DFT results

When orthorhombic Ca₄(CN₂)N₂(102) surface [Pnma] (top layer N (out of CaN₂), then C (out of CaC), Ca (out of CaC), CaN, CaCN₂, CaN (out of CaN₂) and N) is calculated with DFT-r2SCAN, the surface energy per unit area is 0.89 J/m2.
When a Si substitutional on Ga (SiGa) in tetragonal MgGa₂SnAs₄ [I4̄2m] is calculated with DFT-HSE06, the donor level (1+/0) above Ev is 1.17 eV and the donor level (1+/0) below Ec is 0.00 eV.
We ran r²SCAN+rVV10 with HSE06 band edges on Er at the In position in AlIn2As3 [#119] (under the most favorable growth conditions for the defect) and found that its defect formation energy ΔHD,q (q = 0, EF = EV) is 1.76 eV.
When a Tb monovacancy (VTb) in hexagonal Tb₃CuSnS₇ [P6₃] is calculated with r²SCAN with HSE06 band edges, the number of unpaired spins in the +1 charge state (4f electrons not counted) is 0.00, the number of unpaired spins in the -1 charge state (4f electrons not counted) is 0.00, the number of unpaired spins in the -2 charge state (4f electrons not counted) is 1 and the number of unpaired spins in the -3 charge state (4f electrons not counted) is 0.00.
We ran r²SCAN+rVV10 with HSE06 band edges on Sb vacancy in GaAlSb2 [I-42d] and found that its ZPL (e⁻ capture at q = +1) is 0.79 eV, its lattice reorganization energy λ (e⁻ capture, initial q = +1) is 0.47 eV, its mean energy of the phonons coupled to electron capture by a center of charge +1 is 10 meV, its lower limit of the Huang-Rhys parameter for electron capture at q = +1 is 46.5 and its classical electron capture barrier for charge state +1 is 0.06 eV.
We ran DFT-r2SCAN on trigonal Mo₃MnGa₂C₂(101̄1) surface [P3m1] (top layer Mo, then C) and found that its work function Φ is 4.12 eV.
We ran r²SCAN+U on ilmenite-type NiMnO₃(011̄2) surface (top layer O, then O and Ni) and found that its surface energy per unit area is 1.46 J/m2.
We ran DFT-r2SCAN on tetragonal TbV₄Fe₈(110) surface [I4/mmm] (top layer TbFe₂, then 2 Fe) and found that its work function Φ is 3.33 eV.
We ran r²SCAN+U on a disordered solid solution of Mg₀.₈₇₅Ni₀.₁₂₅TiO₃ [R3̄] and found that its mixing energy is -0.6 meV per atom, its interaction parameter Ω is -0.026 eV per shared site, its D_calc is 4.04 g/cc and its volume in excess of the Vegard's law prediction is 0.0 %.
When the (010) surface of CrNbO4 [C2/m] (ending in CrNbO4 over CrNbO4, from the bulk band edges) is calculated with DFT-HSE06, the IP is 6.82 eV.
When a Hf substitutional on Ge neighboring a Ge monovacancy (HfGe–VGe) in quartz-type germanium(IV) oxide is calculated with DFT-HSE06 (remark: the host may rearrange around Hf_Ge–v_Ge(+2); a lower state of Hf_Ge–v_Ge(+2) may be missing; v_Ge can rearrange into a lower defect), the pair binding energy for (Hf_Ge-V_Ge)•• formed from Hf_Ge• + V_Ge× + h⁺ (energy cost of separating the pair) is 2.46 eV.
We ran DFT-HSE06 on the (100) surface of Zn2MnTa2O8 [C2/c] (ending in Zn over O, from the bulk band edges) and found that its electron affinity (EA) is 1.32 eV.
When the dilute limit of Ni doping in orthorhombic Ti₃SiN [Cmcm] is calculated with DFT-r2SCAN (remark: it replaces Si; with a chemical potential of -2.0 eV for the replaced atom), the E_sol relative to the pure solute element is -0.46 eV.
We ran DFT-r2SCAN on the (110) surface of Ti3Sn7O20 [Cmmm] (ending in 5 O over TiSn4, from the bulk band edges) and found that its electron affinity (EA) is 5.80 eV.
When a Ti monovacancy (VTi) in monoclinic Hf₂TiS₆ [C2/m] is calculated with DFT-HSE06, the transition level (2+/0) above Ev is 0.51 eV, the transition level (2+/0) below Ec is 0.80 eV, the transition level (0/2-) above Ev is 0.90 eV and the transition level (0/2-) below Ec is 0.41 eV.
When rhombohedral Cu₂NiMn₃O₈(101̄1) surface [R3̄m] (top layer half a layer of Mn, then Cu, from the bulk band edges) is calculated with DFT-HSE06, the IP is 3.75 eV.
When Si on the N site neighboring a Ti substitutional on Si (SiN–TiSi) in β-trisilicon tetranitride is calculated with DFT-r2SCAN, the triple donor level (3+/2+) above Ev is 0.82 eV, the double donor level (2+/1+) above Ev is 1.03 eV, the donor level (1+/0) above Ev is 1.99 eV and the transition level (0/2-) above Ev is 3.41 eV.
We ran DFT-r2SCAN on a random alloy of In0.867Sc0.133N [P63mc] and found that its average nearest-neighbor distance d(In–N) is 2.16 Å and its average nearest-neighbor distance d(Sc–N) is 2.11 Å.
We ran DFT-r2SCAN on monoclinic Y₄Mg₃Ru₂(100) surface [P2/m] (top layer Mg, then Y) and found that its work function Φ is 2.87 eV.
We ran r²SCAN+rVV10 on a disordered solid solution of Ti₀.₅₁₉Hf₀.₄₈₁Se₂ [P3̄m1] and found that its average nearest-neighbor distance d(Hf–Se) is 2.65 Å and its average nearest-neighbor distance d(Ti–Se) is 2.57 Å.
When orthorhombic Sr₂IrSi₃(010) surface [Fmmm] (top layer half a layer of Sr, then IrSi₃) is calculated with DFT-r2SCAN, the half the trace of the surface stress tensor (tensile positive) is 0.2 N/m.
We ran r²SCAN+rVV10 on a dilute B substitutional on Ge (BGe) in tetragonal Cu₂ZnGeTe₄ [I4̄2m] (remark: with a chemical potential of -0.14 eV for the replaced atom) and found that its E_sol relative to the pure solute element is 0.91 eV.
When orthorhombic Y₂TiO₅(210) surface [Pnma] (top layer 4 O, then O, from the bulk band edges) is calculated with DFT-r2SCAN, the IP is 6.56 eV.
We ran DD-RSH-CAM on an O monovacancy (VO) in monoclinic KAu(IO₃)₄ [C2] (Wyckoff 4c, x = 0.03, y = 0.43, z = 0.2) (remark: further charges may be stable) and found that its transition level (2+/0) above Ev is 2.55 eV and its transition level (2+/0) below Ec is 2.51 eV.